Computed values

crystal  space group  system  method  remark  width-normalised ballistic conductance for a chemical potential shift of -0.2 eV [G₀/nm]  width-normalised ballistic conductance for a chemical potential shift of -0.1 eV [G₀/nm]  width-normalised ballistic conductance for a chemical potential shift of +0.1 eV [G₀/nm]  width-normalised ballistic conductance for a chemical potential shift of +0.2 eV [G₀/nm]
gold dialuminide  Fm-3m, no. 225  unsupported 0.42-nm-thick nanosheet with (110) faces, made, 2 atomic layers, 300 K, current along [001]  PBEsol + non-self-consistent spin-orbit coupling on rescaled r²SCAN geometries  not checked against measurements  3.89  3.49  3.46  3.91
Al3Pt2  P-3m1, no. 164  unsupported 0.44-nm-thick nanosheet with (10-10) faces, made, 4 atomic layers, both faces Al-terminated, 300 K, current along [0001]  PBEsol + non-self-consistent spin-orbit coupling on rescaled r²SCAN geometries  not checked against measurements; very sensitive to the Fermi level  0.669  0.460  0.861  0.848